Calculated properties

- In2ZrF6 in C2/m: HISS calculated bandgap energy 3.60 eV
- Ba2ZnSeO6 in Fm-3m, +1.2% biaxial strain in the (001) plane: r2SCAN calculated minimum direct energy gap 0.161 eV
- molybdenum palladium nickel germanide MoPdNi2Ge2 in P4mm: r2SCAN formation energy -0.22 eV/atom
- L12 FePd3: r²SCAN+SOC magnetic moment per atom 1.10 μB per atom; vs experiment: saturation moment per atom = 1 μB (Cu3Au type, approximate value)
- RbCdYBr3Cl3 in P1: HSE06 maximum zone-centre vibrational frequency of the computational cell 253.8 1/cm, mixing enthalpy with respect to P312 RbCdYBr6 and P312 RbCdYCl6 -0.552 meV atom⁻¹
- LaVO4 in I41/a, started as I41/a: LDA formation energy -3.33 eV/atom
- Al4PAs2Sb in R3m: r2SCAN unit-cell edge length a 4.063 Å, cell parameter along the c axis 39.94 Å, density 3.581 g/cm^3, average nearest-neighbor distance 2.450 Å, shortest center-to-vertex distance in the P coordination polyhedron 2.374 Å, longest P–X distance (X = first-shell neighbor) 2.450 Å
- Mg-Hf-Ru compound Mg3Hf2Ru in P4/mmm: r²SCAN+SOC volume 20.2 Å³ per atom